Calculated properties

Formula & System & Theory & Remark & Result \\
\hline
adsorbed SiH$_{3}$N(CH$_{3}$)$_{2}$ on CoSi(100) (mixed Co/Si termination, 13.7 Si/nm² preadsorbed) & surface cell area 1.17 nm² & RPBE//rev-vdW-DF2 & the same calculation in rev-vdW-DF2 missed its lab check on clean surfaces & adsorption energy (negative if bound) -0.04 eV \\
hydroxylated α-Al$_{2}$O$_{3}$(0001) surface with 15.3 bridging OH groups per nm² & band of the O-H stretch of weakly hydrogen-bonded OH bonded to two Al (the 2nd highest in wavenumber of 3 such; 2 modes per cell) at the reacting site after the step Ru(dmbd)(CO)3 → Ru(dmbd)(CO)2* + CO (dmbd = 2,3-dimethylbutadiene), cell area 1.4 nm² & GGA-PBEsol & such values missed their lab check in r2SCAN+rVV10; the product may have lower forms & harmonic wavenumber (intensity-weighted mean) 3661 cm-1 \\
bare Co(0001) & ordered monolayer of the phosphonic acid C6H6F9O3P (R-PO(OH)2 → RPO3H* + ½ H2, R = 1H,1H,2H,2H-perfluorohexyl), 3.17 molecules per nm², 1 per cell & rev-vdW-DF2 & not checked against measurements; uncertain by about 0.2 μB & change in the ferromagnetic slab's spin moment on coating 0.0 μB per molecule \\
gaseous Si(NHMe) & name: (methylamido)silicon & binary-encounter-Bethe (BEB) theory on G0W0 levels//ωB97X-D3(BJ) & not checked against measurements & electron energy at the peak of the ionization cross section 62 eV \\
dissociation of adsorbed CoCl$_{2}$ into CoCl* and Cl* on Si-terminated CoSi$_{2}$(111) bearing 5.4 CH$_{3}$ per nm² & surface cell area 1.12 nm² & r2SCAN+rVV10//rev-vdW-DF2 & the same calculation in rev-vdW-DF2 missed its lab check on clean surfaces' barriers; the saddle has no imaginary mode on a rigid slab; the surface itself rearranges & energy of the transition state relative to the gas-phase reactant -2.78 eV; energy of the transition state less that on the clean surface, both relative to the gas -0.09 eV \\
Si(100)-(2×1), with one H on each dimer atom & reaction Si-H* + Ge2H6 → Si-GeH3* + GeH4 (ligand exchange on a hydrogen-ended surface; GeH3 = germyl), 1.18 nm² cell & transition-state theory on rev-vdW-DF2//r2SCAN+rVV10 & not checked against measurements & log10 of the rate of crossing the barrier in s⁻¹ (from the gas at 1 Torr, per free site, 100 °C) -22.6; log10 of the rate of crossing the barrier in s⁻¹ (from the gas at 1 Torr, per free site, 200 °C) -17.4; log10 of the rate of crossing the barrier in s⁻¹ (from the gas at 1 Torr, per free site, 300 °C) -14.0; log10 of the rate of crossing the barrier in s⁻¹ (from the gas at 1 Torr, per free site, 400 °C) -11.6; log10 of the rate constant of crossing the barrier in s⁻¹ (from the adsorbed state, 100 °C) -15.6; log10 of the rate constant of crossing the barrier in s⁻¹ (from the adsorbed state, 200 °C) -9.6 \\
4H-SiC & vacancy-aluminum pair (V$_{C}$–Al$_{Si}$), most stable configuration of each charge state & DD-r2SCAN & the spin is unsure; not checked against measurements & transition level above valence band (0/-1) 2.66 eV; pressure coefficient of the transition level's height above the valence band (0/-1) -3 meV/GPa; pressure coefficient of the transition level's depth below the conduction band (0/-1) 6 meV/GPa \\
Si(OH)F$_{2}$-OSi(OH)$_{3}$ (SiO$_{2}$ cluster model), second transition state of Si-O bond cleavage by OH⁻ with N(CH$_{3}$)$_{4}$⁺ in aqueous solution & 3 further explicit waters, etchant at 1 mol/L, its parts already together, associative path; at this point: 2 H transfers & B3LYP-D4/C-PCM & - & Si-O distance (bond to the leaving group) 1.651 Å; magnitude of the imaginary frequency 1086 cm-1 \\
amorphous multicomponent oxide with In, Ga and Zn cations in a mole ratio of 5:1:6 & O atom (bonded to 1 In and 3 Zn; 3.09 Å from the defect) at an O vacancy (charge 0; the missing O was bonded to 1 In, 1 Ga and 2 Zn; nearest metals Ga at 1.4 Å, Zn at 1.6 Å, Zn at 1.7 Å, In at 2.7 Å and Zn at 3.3 Å) & LAK on r2SCAN geometries & such values missed their lab check; a learned potential made the glass & quadrupole coupling C_Q of ¹⁷O -1.82 MHz \\
ZnTe & hydrogen-vacancy pair (H$_{i}$–V$_{Zn}$), charge -1, C3v symmetry, local vibrational mode: the 2nd highest of 2, a bend or wag of H across its bond to Te, 2-fold degenerate & HSE06 at r2SCAN's lattice & - & harmonic wavenumber (64-site cell, one k-point) 402 cm-1 \\
F in a subsurface interstitial site below the Si-terminated (10$\bar{1}$1) face of MoSi$_{2}$ in its hexagonal form & F coverage 9.8 atoms/nm² (7 per cell), most weakly bound atom at its most stable subsurface site within 2.15 Å of the surface, the rest staying adsorbed & RPBE on rescaled rev-vdW-DF2 geometries & the same calculation in rev-vdW-DF2 missed its lab check on pure metals; a whole plane shifted sideways, so it may depend on the slab's size; reference state: metastable, as a structure with a displaced host atom lies lower & energy relative to F on the surface 4.03 eV \\
intergranular diffusion of Ga along the Σ5 (310)[001] symmetrical tilt boundary in fcc Rh & - & RPBE & the same calculation in r2SCAN missed its lab check & migration barrier of the pair of substitutional Ga and a vacancy on Rh sites (along [001]) 0.83 eV; migration barrier of the pair of substitutional Ga and a vacancy on Rh sites (along [1-30]) 0.89 eV; migration barrier of the Ga interstitial or interstitialcy (along [1-30]) 0.86 eV \\
C$_{3}$H$_{4}$N$_{2}$ binding to [Rh(H$_{2}$O)$_{6}$]³⁺ in water (giving [Rh(C$_{3}$H$_{4}$N$_{2}$)(H$_{2}$O)$_{5}$]³⁺ + H$_{2}$O) & ligand, in any protonation state: pyrazole & PBE0-D3(BJ)/SMD//B3LYP-D4 with no outer waters & the same calculation in ωB97M-V/SMD missed its lab check; the method's mean absolute error on like measurements is 10.0 log units & log10 of the binding constant at 25 °C 10.5 \\
O vacancy near the GeO$_{2}$/Ge(001) interface (model 2) & 1.5 Å into the Ge from interface 1, total charge +1, reaction: Ge-H-Ge → Ge-Ge + H on a nearby anion & HSE & one path at one site in one model; not checked against measurements & forward barrier 0.86 eV \\
bixbyite In$_{2}$O$_{3}$ & hydrogen-nitrogen pair (H$_{i}$–N$_{O}$), μ$_{tot}$(q = +1) = 1 μB, μ$_{tot}$(q = 0) = 0 μB, q = +1 in a metastable atomic configuration & HSE & one charge is never the lowest (negative U); such energies were too low in their lab check & vertical emission energy if radiative (electron capture at charge +1) 0.83 eV; vertical photoionization energy (electron release from charge 0) 2.54 eV \\
CH$_{3}$C(CH$_{3}$)NC(CH$_{3}$)NCH(CH$_{2}$)CH$_{2}$ adspecies on the Al termination of NiAl(100) & - & RPBE//rev-vdW-DF2 & the same calculation in rev-vdW-DF2 missed its lab check & formation energy (against CH4(g), NH3(g) and H2(g)) 7.66 eV \\